Simulation summary

HSE06 predicts that a Si dangling bond (two C, one N back bonds) with the Si exchanged for Sb, near the nitrided SiO2–4H-SiC(11-20) interface (0.7 Å into the 4H-SiC from interface 1) (remark: one site in one model; one charge is only metastable; this method missed its lab check) has a transition level above valence band of 4H-SiC (0/-1) of 3.88 eV.